First-principles data

GaLiNiBa [R3m]; PBEsol; second-order elastic constant C13 22.29 GPa; second-order elastic constant C33 50.78 GPa; second-order elastic constant C44 8.51 GPa; Poisson's ratio (Voigt–Reuss–Hill average) 0.349; longitudinal sound velocity vl (polycrystalline) 3.388 km s⁻¹; isotropic aggregate VS 1.631 km s⁻¹
TiW₂HfO₈ [Cmmm]; v2-sregTM; average DOS within approximately ±0.4 eV of the Fermi level 0.393 states/eV per atom
Pb₄SO₃ [Pm]; HSE06; theoretical E_gap 2.06 eV
K2BaMo2O8 [R-3m], +2% uniaxial strain along [1-100]; PBEsol; E_strain 0.734 meV/atom; axial stress under uniaxial loading (tensile positive) 0.699 GPa
AlCuLaSi₂ [I4̄m2]; PBEsol; average DOS within approximately ±0.2 eV of the Fermi level 0.419 states/eV per atom; arithmetic mean of the Voigt and Reuss shear moduli 46.35 GPa; VRH Young's modulus 120.7 GPa; second-order elastic constant C11 178.5 GPa; second-order elastic constant C12 53.44 GPa; second-order elastic constant C13 76.03 GPa
Pt₄VMnMo₂ [Cmmm], in the unit cell of Ta₂MnVPt₄; AM05; total magnetic moment per atom 0.31 Bohr magnetons per atom
Au₂Sr₂SSeF₂ [P4mm]; EV93 (remark: doubtful); orientationally averaged electronic relative permittivity εr,∞ 6.299; static refractive index n(0) averaged over directions 2.510
P₄SeS [P1̄]; r2SCAN+rVV10; lowest zone-center optical phonon frequency (negative if imaginary) 58.67 1/cm
GaInTe₂ [P4/mmm]; HSEsol; average DOS within approximately ±0.2 eV of the Fermi level 0.391 states/eV per atom; average Fermi velocity 8.469 10⁵ m/s
Al₄CuMg [C2/m], in the unit cell of MgAgAl₄; MS2; average DOS within approximately ±0.2 eV of the Fermi level 0.375 states/eV per atom
Ti5Ru [P4/mmm]; LDA+SOC; average DOS within approximately ±0.2 eV of the Fermi level 1.415 states/eV per atom
AlGa₃N₂As₂ [P3m1]; r2SCAN (remark: without LO-TO splitting); highest phonon wavenumber at q = 0 (without LO–TO splitting) 603 1/cm
AlSbSiS [P3m1]; PET-MAD-S 1.6+D3(BJ) (machine-learned potential); arithmetic mean of the Voigt and Reuss shear moduli 22.23 GPa; VRH Young's modulus 54.64 GPa; second-order elastic constant C11 107.9 GPa; second-order elastic constant C12 27.30 GPa; second-order elastic constant C13 11.23 GPa; second-order elastic constant C33 35.57 GPa
hcp Al, strained +3.6% in shear between [11̄00] and [0001]; LDA; lowest zone-center optical phonon frequency (negative if imaginary) 139.4 1/cm
CaAl2TiO6 [R3]; r2SCAN+D3(BJ)-ATM (remark: doubtful); hole effective mass (harmonic mean over directions) 2.083 m_0
PtCuAl4 [R-3m]; revTPSS; average DOS within approximately ±0.2 eV of the Fermi level 0.341 states/eV per atom
Sn₂Pb₃MgTe₆ [P3m1]; HSE06; ΔEf -0.48 eV per atom
ZnNi₂Pd [P4/mmm]; MACE-MPA-0 (machine-learned potential) (remark: without LO-TO splitting); highest phonon wavenumber at q = 0 (without LO–TO splitting) 228 1/cm
IrRu₃Zr₂Si₃ [Amm2]; HSE06; average DOS within approximately ±0.2 eV of the Fermi level 0.316 states/eV per atom
BiTeS [C2/m], under uniaxial strain of +3.6% in the [010] direction; rev-vdW-DF2; atomic volume 31.1 Å3/atom
AgBSeS [Cc]; PBEsol; static relative permittivity 10.7
ZrVS₃Te [P3m1]; rVV10; average DOS within approximately ±0.2 eV of the Fermi level 0.478 states/eV per atom; spin polarization around the Fermi energy 66.45 %; arithmetic mean of the Voigt and Reuss shear moduli 19.41 GPa; VRH Young's modulus 49.19 GPa; second-order elastic constant C11 98.15 GPa; second-order elastic constant C12 32.74 GPa
FeB-type HfSi [Pnma]; vdW-DF3-opt2 (remark: doubtful: it includes the strain energy of another functional's geometry); ΔEf -0.80 eV per atom; vs measured: formation enthalpy = -142 kJ/mol (298 K)
IrLaCa₂Ba [P4/mmm]; PBEsol; average DOS within approximately ±0.2 eV of the Fermi level 0.790 states/eV per atom; arithmetic mean of the Voigt and Reuss shear moduli 18.09 GPa; VRH Young's modulus 46.34 GPa; second-order elastic constant C11 60.47 GPa; second-order elastic constant C12 13.91 GPa; second-order elastic constant C13 19.23 GPa